First-principles data

Compound, Space group, Case, Functional, Result
Ni3Sb, Pmmn, (001) surface, "learned potential, on a structure that it relaxed and DFT didn't", "adsorption energy of C by a learned potential, which relaxed the structure 2.02 eV; adsorption energy of O by a learned potential, which relaxed the structure 0.60 eV; adsorption energy of C less that of O by a learned potential, which relaxed the structure 1.41 eV"
NiRaSi, C2/m, -, r2SCAN meta-GGA, density 6.59 g/cm³; energy above competing phases 11 meV/atom; cohesive energy 4.02 eV/atom; states at Fermi level 0.57 per eV per atom